Computed values

crystal  functional  remark  reaction energy (each species adsorbed separately) [eV]
CH2C(O)CC(CH)O* → CH2C(O)CC(C)O* + H* on Mo(110)  RPBE//rev-vdW-DF2  not checked against measurements  -0.34
SiHCl* → SiCl* + H* on Ru(0001)  optB88-vdW//rev-vdW-DF2  not checked against measurements  -0.34